Simulation summary

At the r²SCAN level, an O atom (bonded to 1 In and 2 Ga; 3.95 Å from the defect) at interstitial H (charge +1; as a hydroxyl; nearest metals In at 2.8 Å, In at 2.8 Å, Ga at 2.8 Å, In at 2.9 Å and Ga at 2.9 Å) in reduced-density amorphous InGaZnO₄ (ρ = 4.75 g cm⁻³) (remark: not checked against measurements; a learned potential made the glass; without the cell's charged background, about 0.2 eV higher per unit of positive charge; with the core hole its sign may differ) shows an initial-state O 1s binding-energy shift (relative to its element's mean in the defect-free film) of -0.04 eV and an initial-state O 1s binding-energy shift (relative to the same atom without the defect) of 0.07 eV.